Compound & Theory & Shortest rhodium-rhodium bond from adsorbate to surface [Å] & Minimum bond length from adsorbed-species carbon to surface rhodium [Å] & Longest C–H bond in the adsorbed species [Å] & max. C-C bond length (adsorbate) [Å] & Adsorbate Rh–C bond length [Å] \\
\hline
Rh(CH$_{2}$CHCH$_{2}$) adsorbed on the Rh (211) facet & rev-vdW-DF2 & 2.53 & 2.10 & 1.13 & 1.45 & 2.35 \\